Calculated properties

- Sn3Se2Te (Immm), fixed Pb3Se2Te cell: GGA-PBEsol avg. NN distance rNN 3.059 Å, ⟨dNN⟩ (Sn site, 6-fold coordination) 3.111 Å